First-principles data

K2NaInP2 (C2/c), S substituting for P, 1 in 8 | r²SCAN (remark: doubtful) | M_tot per cell: 0.436 μ_B | maximum atom-resolved spin moment: 0.077 μ_B